When a Co substitutional on Cu (Co_{Cu}) in PdCuAl₂ intermetallic in P4/mmm, tetragonal (sublattice concentration 1/8) is calculated with DFT-PBEsol, the average DOS within approximately ±0.4 eV of the Fermi level is 0.263 states/eV per atom.

When titanium vanadium platinum silicide (TiVPt₃Si₅) in P3m1, trigonal is calculated with DFT-PBEsol, the average DOS within approximately ±0.4 eV of the Fermi level is 0.614 states/eV per atom.

When calcium platinum bismuth oxide (Ca₄PtBiO) in I4mm, tetragonal is calculated with DFT-r2SCAN, the average DOS within approximately ±0.4 eV of the Fermi level is 0.310 states/eV per atom.

We ran DFT (LDA) on a Nb substitutional on Ta (Nb_{Ta}) (site 1 of 2) in C₂InPTa₄ in P6̄m2, hexagonal (sublattice concentration 1/16) and found that its average DOS within approximately ±0.4 eV of the Fermi level is 0.374 states/eV per atom.

We ran DFT-HSE06 on a Cl substitutional on N (Cl_{N}) in NSSc₄ in C2/m, monoclinic (sublattice concentration 1/6) and found that its average DOS within approximately ±0.4 eV of the Fermi level is 0.503 states/eV per atom.

When Sc₄NiCu₃ intermetallic in P4/mmm, tetragonal is calculated with DFT (LDA), the average DOS within approximately ±0.4 eV of the Fermi level is 0.822 states/eV per atom.

We ran DFT-r2SCAN on a Si substitutional on Pd (Si_{Pd}) (site 1 of 2) in α-NbPd₃ (16.7% Si-doped) and found that its average DOS within approximately ±0.4 eV of the Fermi level is 0.607 states/eV per atom.

When NbCo₃Ni₃Al intermetallic in Amm2, orthorhombic is calculated with DFT-PBEsol, the average DOS within approximately ±0.4 eV of the Fermi level is 1.038 states/eV per atom, the spin polarization near the Fermi level is -33.01 % and the largest atomic spin magnetic moment is 0.837 Bohr magnetons.

We ran DFT-r2SCAN on a Pt substitutional on Ir (Pt_{Ir}) in Fe₃Ir intermetallic in P4/mmm, tetragonal (sublattice concentration 1/8) and found that its average DOS within approximately ±0.4 eV of the Fermi level is 0.448 states/eV per atom, its spin polarization near the Fermi level is -36.77 %, its total magnetization of the cell is 76.67 Bohr magnetons and its largest atomic spin magnetic moment is 3.113 Bohr magnetons.

We ran DFT-r2SCAN on V2AlC MAX phase in P63/mmc and found that its average DOS within approximately ±0.4 eV of the Fermi level is 0.526 states/eV per atom.

When HfZr₅GaBi₂ intermetallic in Amm2, orthorhombic is calculated with DFT-r2SCAN, the average DOS within approximately ±0.4 eV of the Fermi level is 0.408 states/eV per atom, the shear modulus (VRH average) is 56.54 GPa, the modulus of elasticity (Hill average) is 144.7 GPa, the energy of mixing ΔE_mix (reference states: Hf₆GaBi₂ and Zr₆GaBi₂, both in space group P6̄2m) is -15.79 meV atom⁻¹, the Poisson's ratio from the Hill-averaged bulk and shear moduli is 0.279 and the polycrystalline longitudinal sound velocity is 4.496 km/s.

We ran DFT-r2SCAN on Si substituting for Al in Ca2GaAl in Cmcm (1 in 8) and found that its average DOS within approximately ±0.4 eV of the Fermi level is 0.567 states/eV per atom.

When the neutral Cu vacancy (V_{Cu}) in LaAgCuZn₃ intermetallic in P6̄m2, hexagonal (36 atoms per supercell) is calculated with DFT-r2SCAN, the average DOS within approximately ±0.4 eV of the Fermi level is 0.487 states/eV per atom.

When Ti5ReMo2 in Pmm2 is calculated with DFT (LDA), the average DOS within approximately ±0.4 eV of the Fermi level is 1.402 states/eV per atom.

When Ge substituting for In (site 2 of 3) in In3B3P5As in P3m1 (1 in 9) is calculated with r²SCAN+SOC, the average DOS within approximately ±0.4 eV of the Fermi level is 0.175 states/eV per atom.

We ran optB88-vdW on a Hf substitutional on Nb (Hf_{Nb}) in cubic perovskite BaNbO₃ in Pm3̄m, cubic (sublattice concentration 1/8) and found that its average DOS within approximately ±0.4 eV of the Fermi level is 0.276 states/eV per atom.